{"formula": "bilayer of SnSSe (Se-Sn-S from the bottom) on SnSSe (S-Sn-Se from the bottom) midway between AbC AbC and AbC BcA stacking", "case": "site order: bottom to top, uppercase = anion", "xc": "LDA", "remark": "not checked against measurements", "energy relative to AbC AbC stacking [meV per unit cell]": 33.49, "interlayer spacing between the facing atomic planes [Å]": 3.058}
{"formula": "HfSSe (Se-Hf-S from the bottom) on ZrS2 bilayer in AbC BcA stacking", "case": "anion positions in capital letters, lowest plane first, strained to remove the lattice mismatch", "xc": "optB86b-vdW", "remark": "not checked against measurements; sensitive to the choice of valence shells", "energy relative to AbC AbC stacking [meV per unit cell]": 28.84, "interlayer spacing between the facing atomic planes [Å]": 3.132}
{"formula": "PtSe2-supported SnSSe layer (S-Sn-Se bottom to top) in the registry halfway between AbC AbC and AbC BcA", "case": "anion positions in capital letters, lowest plane first, strained to remove the lattice mismatch", "xc": "optB86b-vdW", "remark": "not checked against measurements; sensitive to the choice of valence shells", "energy relative to AbC AbC stacking [meV per unit cell]": 33.09, "interlayer spacing between the facing atomic planes [Å]": 2.978}
{"formula": "SnSe2-supported ZrSSe layer (Se-Zr-S bottom to top) in the registry halfway between AbC AbC and AbC BcA", "case": "anion positions in capital letters, lowest plane first, strained to remove the lattice mismatch", "xc": "optB86b-vdW", "remark": "not checked against measurements; sensitive to the choice of valence shells", "energy relative to AbC AbC stacking [meV per unit cell]": 25.40, "interlayer spacing between the facing atomic planes [Å]": 3.134}